{"formula": "La2CoCuC", "sg": "P4/mmm", "case": "neutral Co-on-C antisite, 30-atom cell", "xc": "PBEsol", "mean outward shift of the defect site's first shell of neighbours [Å]": 0.235, "largest shift of a host atom [Å]": 0.824}
{"formula": "ordered Mg0.5Zn1.5LaIn2", "sg": "C222, No. 21", "case": "substitutional cadmium on the indium site (site 2 of 3), 1 of 12 replaced", "xc": "LDA", "density of states within about 0.4 eV of the Fermi level [states/eV per atom]": 0.355}